Computed values

crystal, symmetry, case, method, remark, result
Al₈P₂As₄BiSb, "I-42m, No. 121", -, r²SCAN, -, enthalpy of formation -0.5 eV/atom
RhCo₂Ru₂Al₅, "P4/mmm, No. 123", -, HSE06, without LO-TO splitting, highest optical phonon frequency at Γ 427 cm^-1
In₃BP₃As, "P3m1, No. 156", -, GGA-PBEsol, -, electronic density of states near the Fermi level (within about 0.2 eV) 0.070 states/eV per atom
CrAlF₆, "P4/mmm, No. 123", P4/mmm order with 67% unlike pairs, r²SCAN+rVV10, -, atomic volume 13 Å³/atom